First-principles data

formula, space group, method, result
Sr2MnO4, I4/mmm, r²SCAN+U, manganese 3d occupation number per atom 4.8; occupied Mn 3d band centre relative to the VBM -3.90 eV; oxygen 2p occupation number per atom 5.2; occupied O 2p band centre relative to the VBM -1.82 eV
Lu2Co(SO4)2(TeO3)2, P-1, r²SCAN+U, oxygen 2p occupation number per atom 4.9; occupied O 2p band centre relative to the VBM -3.42 eV
Mn2(PO4)F, C2/c, r²SCAN+U, fluorine 2p occupation number per atom 5.8; occupied F 2p band centre relative to the VBM -4.82 eV
BaSr2Al2Sb4, C2/m, r²SCAN+rVV10, barium 5p occupation number per atom 6.0; band center ε_5p − E_F of occupied Ba states -13.67 eV; aluminum 3p occupation number per atom 1.9; antimony 5s occupation number per atom 1.7; band center ε_5s − E_F of occupied Sb states -9.21 eV; antimony 5p occupation number per atom 4.3
magnesium orthosilicate, I-42d, r2SCAN, silicon 3p occupation number per atom 0.9; occupied Si 3p band centre relative to the VBM -3.73 eV; oxygen 2p occupation number per atom 5.3; occupied O 2p band centre relative to the VBM -2.11 eV
CuAmBr6, C2/m, r²SCAN+U+rVV10, copper 3d occupation number per atom 9.5; band center ε_3d − E_F of occupied Cu states -3.71 eV; americium 6d occupation number per atom 2.1; americium 5f occupation number per atom 6.2; band center ε_5f − E_F of occupied Am states -1.45 eV; bromine 4p occupation number per atom 5.2
Ag3SiSe4, Pmn2_1, r²SCAN+rVV10, silver 4d occupation number per atom 9.8; band center ε_4d − E_F of occupied Ag states -3.66 eV; silicon 3p occupation number per atom 2.3; selenium 4p occupation number per atom 4.6; band center ε_4p − E_F of occupied Se states -2.83 eV
LaMg3, Fm-3m, r2SCAN, lanthanum 5d occupation number per atom 3.6; band center ε_5d − E_F of occupied La states -1.45 eV; lanthanum 4f occupation number per atom 0.1; band center ε_4f − E_F of occupied La states -0.68 eV